HSE06 on r²SCAN geometries run on InGaZnO₄ quenched into the amorphous state at 270 K ps⁻¹, Ga atom (bonded to 4 O at 1.81 to 1.90 Å), undefected host, quenched structure no. 1 (remark: such values missed their lab check; a learned potential made the glass) finished: ⁷¹Ga quadrupolar coupling constant C_Q = 19.0 MHz
transition-state theory on r²SCAN+rVV10 run on amorphous SiO₂ surface with an OH density of 4.1 nm⁻², reaction O-H* + MoO2Cl2 → O-MoO2Cl* + HCl at a full inhibitor layer of (dimethylamino)trimethylsilane (bound by SiMe3(NMe2) + H* → SiC3H9* + C2H7N; 2.8 per nm²), surface cell area 1.45 nm², p = 10 Pa (remark: not checked against measurements; one patch of a glass that a learned potential made; the slab has a lower form; with estimated vibrations) finished: Arrhenius activation energy for reaction from the adsorbed state (400 °C) = 1.03 eV, log10(A / s⁻¹) for the reaction from the adsorbed state at 400 °C = 11.4, log10 of the rate constant from the adsorbed state in s⁻¹ at 400 °C = 3.7, base-10 logarithm of the reverse rate coefficient in s⁻¹ at 400 °C = 8.1, base-10 logarithm of the reactive sticking coefficient, 400 °C = -10.5